{"formula": "K2PbSnO3", "sg": "P21, monoclinic", "xc": "r²SCAN", "D_calc [g/cm^3]": 4.86, "ΔE vs. competing phases [meV per atom]": 37, "cohesive energy of the solid [eV atom⁻¹]": 3.82}
{"formula": "AgCu3TiSe4", "sg": "P-43m, cubic", "case": "temperature: 600, doping: 21", "xc": "r²SCAN", "electron transport effective mass at 600 K and a carrier density of 10²¹ cm⁻³ [mₑ]": 3.95, "Fermi surface complexity factor at an electron concentration of 10²¹ cm⁻³ and 600 K": 1.6, "n-type PF_max (best axis, 600 K, τ = 10 fs) [μW/(cm K²)]": 32.7, "conductivity mass for p-type doping of 10²¹ cm⁻³ at 600 K [mₑ]": 1.40, "complexity factor Nv*K* for p-type doping of 10²¹ carriers/cm³ at 600 K": 3.4, "(S²σ)_max for hole doping along the highest-PF axis (CRTA, τ = 10 fs, T = 600 K) [μW/(cm K²)]": 48.6}
{"formula": "K3NaAu2P2", "sg": "P21/m", "xc": "r²SCAN+rVV10", "mean atomic volume [A^3/atom]": 26}
{"formula": "ScO(OH)", "sg": "Cmc21, orthorhombic", "xc": "r²SCAN", "mean atomic volume [A^3/atom]": 11}